Compound  System  Functional  Kinetic energy of the SiCl along the normal (at 118.64 fs) [eV]  Kinetic energy of the SiCl along the normal (at 147.24 fs) [eV]  Kinetic energy of the SiCl along the normal (at 182.44 fs) [eV]
(100)-oriented Si$_{0.5}$Ge$_{0.5}$ (2×1 reconstruction, starting termination of one H per dimer atom, subsequent HCl uptake of 0.8 nm⁻²)  recoil ejection of SiCl from the surface, SiCl launched outward along the surface normal as a whole with 8.763 eV, one trajectory, 1 Si-Si and 2 Si-Ge bonds to the substrate, Si 1.93 Å under the highest atom, 1.22 nm² surface cell, 0 K  r2SCAN molecular dynamics  1.02  0.80  0.67